DFT results

r2SCAN+rVV10 run on cubic GeTe(100) deposited on KNO3(11-20) finished: work of separation = 0.243 J/m², shortest distance across = 2.85 Å, interface dipole = 0.258 eV
r2SCAN+rVV10 run on Fm-3m Pt(100) on Pa-3 CuS2(100) finished: work of separation = 2.23 J/m², shortest distance across = 2.21 Å, contact potential = 0.554 eV
r2SCAN+rVV10 run on ZrB2(0001) deposited on hexagonal Co(0001) finished: work of separation = 5.28 J/m², shortest distance across = 2.03 Å, contact potential = 1.05 eV
r2SCAN+rVV10 run on Al(100) deposited on CuPN2(101) (remark: this method failed a lab check: work of separation) finished: work of separation = 2.64 J/m²
r2SCAN+rVV10 run on In(101) deposited on NiSi(111), lattice match 2 finished: work of separation = 2.29 J/m², shortest distance across = 2.60 Å, contact potential = -0.516 eV
r2SCAN+rVV10 run on stack of two InSb2S4Cl monolayers finished: work of separation = 0.402 J/m², shear stiffness = 17.9 GPa/nm, gap between the layers' outermost nuclei = 1.75 Å
r2SCAN+rVV10 run on P63/mmc Nb2AlC(0001) on Im-3m Nb(110), fit 3 finished: work of separation = 5.14 J/m², shortest distance across = 2.84 Å, contact potential = 0.0743 eV
r2SCAN+rVV10 run on Ti6O(0001) deposited on Au(111) finished: work of separation = 4.51 J/m², shortest distance across = 2.76 Å, contact potential = -0.539 eV